First-principles data

1. a-In-Ga-O (cation ratio In:Ga = 1:5), Ga atom (bonded to 5 O; 3.96 Å from the defect) at an O vacancy holding one H (charge -1; as H on metal; the missing O was bonded to 1 In and 2 Ga; nearest metals In at 1.9 Å, Ga at 2.0 Å, Ga at 2.8 Å, Ga at 3.5 Å and Ga at 3.6 Å): DFT (r2SCAN) (remark: not checked against measurements; a learned potential made the glass; it may ionize in a larger cell; metals trap two of the electrons, and in HSE06 such forms are almost never as stable as charge +1; without the cell's charged background, about 0.2 eV higher per unit of positive charge; with the core hole its sign may differ) initial-state Ga 1s binding-energy shift (relative to its element's mean in the defect-free film) -0.22 eV, initial-state Ga 1s binding-energy shift (relative to the same atom without the defect) -0.24 eV
2. amorphous Ga-Zn oxide (Ga:Zn = 1:1), Ga atom (bonded to 4 O; 3.00 Å from the defect) at interstitial H (charge -1; as a hydroxyl; nearest metals Ga at 2.3 Å, Zn at 2.4 Å, Zn at 2.6 Å, Zn at 2.7 Å and Zn at 2.9 Å): DFT (r2SCAN) (remark: not checked against measurements; a learned potential made the glass; metals trap two of the electrons; without the cell's charged background, about 0.2 eV higher per unit of positive charge; with the core hole its sign may differ) initial-state Ga 1s binding-energy shift (relative to its element's mean in the defect-free film) -0.16 eV, initial-state Ga 1s binding-energy shift (relative to the same atom without the defect) -0.05 eV
3. amorphous Ga-Zn oxide (Ga:Zn = 5:1), Ga atom (with a share of the trapped electrons; neighbours O at 1.86, 1.93 and 1.94 Å; nearest metal Ga at 2.51 Å; 2.6 Å from the defect) at interstitial H (charge -1; as a hydroxyl; nearest metals Zn at 2.5 Å, Ga at 2.5 Å, Ga at 2.5 Å, Ga at 2.6 Å and Ga at 2.8 Å): DFT (r2SCAN) (remark: not checked against measurements; a learned potential made the glass; metals trap two of the electrons; includes a lasting rearrangement of the glass; without the cell's charged background, about 0.2 eV higher per unit of positive charge; with the core hole its sign may differ) initial-state Ga 1s binding-energy shift (relative to its element's mean in the defect-free film) 0.24 eV, initial-state Ga 1s binding-energy shift (relative to the same atom without the defect) 0.23 eV
4. a-Ga-Zn-O (cation ratio Ga:Zn = 2:1), Ga atom (bonded to 4 O; 2.96 Å from the defect) at an O vacancy holding one H (charge -1; as H on metal; the missing O was bonded to 2 Ga and 1 Zn; nearest metals Ga at 1.4 Å, Zn at 1.8 Å, Ga at 2.2 Å, Ga at 3.1 Å and Ga at 3.2 Å): DFT (r2SCAN) (remark: not checked against measurements; a learned potential made the glass; metals trap two of the electrons; without the cell's charged background, about 0.2 eV higher per unit of positive charge; with the core hole its sign may differ) initial-state Ga 1s binding-energy shift (relative to its element's mean in the defect-free film) 0.09 eV, initial-state Ga 1s binding-energy shift (relative to the same atom without the defect) 0.30 eV
5. amorphous Ga2O3, Ga atom (bonded to 4 O; 3.32 Å from the defect) at an O vacancy holding one H (charge -1; as H on metal; the missing O was bonded to 3 Ga; nearest metals Ga at 1.5 Å, Ga at 1.7 Å, Ga at 2.0 Å, Ga at 3.1 Å and Ga at 3.3 Å): DFT (r2SCAN) (remark: not checked against measurements; a learned potential made the glass; metals trap two of the electrons; without the cell's charged background, about 0.2 eV higher per unit of positive charge; with the core hole its sign may differ) initial-state Ga 1s binding-energy shift (relative to its element's mean in the defect-free film) 0.07 eV, initial-state Ga 1s binding-energy shift (relative to the same atom without the defect) -0.10 eV
6. In-Ga-Zn oxide (amorphous, 1:4:1 metal atomic ratio), Ga atom (bonded to 4 O; 3.98 Å from the defect) at interstitial H (charge -1; as H on metal; nearest metals Zn at 1.6 Å, Ga at 1.8 Å, Ga at 2.4 Å, Ga at 2.8 Å and Ga at 2.9 Å): DFT (r2SCAN) (remark: not checked against measurements; a learned potential made the glass; usually not the lowest form at this charge; includes a lasting rearrangement of the glass; without the cell's charged background, about 0.2 eV higher per unit of positive charge; with the core hole its sign may differ) initial-state Ga 1s binding-energy shift (relative to its element's mean in the defect-free film) -0.10 eV, initial-state Ga 1s binding-energy shift (relative to the same atom without the defect) -0.17 eV